Co (space group Fm-3m), open step along [11-2] on the (111) surface, unreconstructed, one layer high, from the vicinal (132) surface with terraces 4.9 Å wide; LDA on rescaled PBEsol geometries (remark: the same calculation in r2SCAN+rVV10 missed its lab check); ledge formation energy per edge repeat unit 1018 meV; step energy per unit length 242.6 meV/Å